Calculated properties

Task: estimate the PBEsol result for Heusler MnIr2Ga.
Answer: energy of formation -0.3 eV per atom

Task: estimate the r2SCAN result for L12 LaPd3.
Answer: energy of formation -0.8 eV per atom

Task: estimate the r2SCAN result for cubic ordered Zr0.75Ti0.25S2 in #215.
Answer: energy of formation -1.5 eV per atom

Q: What does PBEsol give for hexagonal Zn4InGaO7 in #194?
A: The energy of formation is -1.6 eV per atom.

Q: What does PBEsol give for V7Ga2O6 in C2/m?
A: The energy of formation is -1.7 eV per atom.

Q: What does LDA give for hexagonal YAgAl in #187 (remark: doubtful: it includes the strain energy of another functional's geometry)?
A: The energy of formation is -0.5 eV per atom.

Q: What does SevenNet-l3i5 (machine-learned potential) give for rhombohedral Ti3Ag3Co2 in #166?
A: The energy of formation is 0.2 eV per atom.

Task: estimate the r2SCAN result for hexagonal ordered Mg0.5Cd0.5Se in #187.
Answer: energy of formation -1.0 eV per atom